compound, system, functional, substitution energy [eV]
rutile SnO₂, "tantalum on the tin site (TaSn), substituted fraction x = 1/8", DFT-LDA, -2.84